{"compound": "GaHfRhSc", "space_group": "P4mm, No. 99", "method": "r2SCAN", "average atomic basin volume of scandium from Bader analysis [Å³]": 11.2, "average atomic basin volume of hafnium from Bader analysis [Å³]": 14.5, "average atomic basin volume of rhodium from Bader analysis [Å³]": 23.4, "average atomic basin volume of gallium from Bader analysis [Å³]": 22.0}